Formula & Symmetry & Case & Theory & Remark & Result \\
\hline
chalcopyrite lithium indium telluride & - & - & PET-OMat-S+D3(BJ) (machine-learned potential) & - & frequency of the lowest Γ-point optical mode (negative values denote imaginary frequencies) 35.85 cm^-1 \\
tetragonal LiHgSnSb$_2$ & P$\bar{4}$m2 & - & PBE & - & density 5.990 g/cm^3; average distance from each atom to its closest neighbor 2.952 angstrom; unit-cell parameter a 4.980 angstrom; cell parameter along the c axis 6.368 angstrom; mean distance between the mercury site and the 4 closest atoms 2.936 angstrom \\
monoclinic GeSi$_2$O$_6$ & C2 & +0.5% biaxial strain in the (100) plane & r²SCAN & doubtful & directionally averaged hole effective mass (harmonic mean) 3.528 m_e \\
anatase-type zirconia & - & - & WC & doubtful: it includes the strain energy of another functional's geometry & total energy relative to the CaF₂-type structure 7.54 meV/atom \\